Calculated properties

crystal; symmetry; system; theory; result
rhombohedral Ag6Cu; R-3, No. 148; (11-20) surface, 11.2 Å slab; EAM (force field); surface energy 1.17 J/m2
tetragonal Hf5Ru4In; P4/mmm, No. 123; (110) surface, 9.0 Å slab; HISS; calculated band gap 0.00 eV
C54 titanium disilicide; Fddd, No. 70; -; HISS+SOC; DOS within ~0.4 eV of EF 0.272 states/eV per atom
monoclinic ordered CaS0.8Se0.2; C2/m, No. 12; (010) surface, 4.0 Å slab; DFT-HSE06; electron affinity χ 1.93 eV